{"compound": "clean β-Si3N4(10-10) surface", "system": "surface Si atom (bonded to 3 N, and to F of the adsorbate; 0.4 Å above the adsorbate-free surface's top heavy atom; one of 2 alike) beside reacted WF6 (split into F4W (on N) and 2 × F (on Si)), at a coverage of 0.76/nm²", "method": "PBEsol ΔSCF on r²SCAN+rVV10 geometries", "remark": "its lab check passed, but had no case like this; other products may be lower", "E_B(Si 2p3/2) (adsorbate-free surface E_vac = 0, calibrated to one experimental line) [eV]": 108.25, "Si 2p3/2 BE shift from the substrate signal [eV]": 0.98}
{"compound": "bare monoclinic HfO2(-111)", "system": "Si atom (bonded to 4 F, and to O of the surface) of intact adsorbed SiF4, coverage 0.76 per nm²", "method": "r²SCAN ΔSCF on r²SCAN+rVV10 geometries", "remark": "its lab check passed, but had no case like this; at best metastable, as a reacted form is lower", "E_B(Si 2p3/2) (adsorbate-free surface E_vac = 0, calibrated to one experimental line) [eV]": 108.93}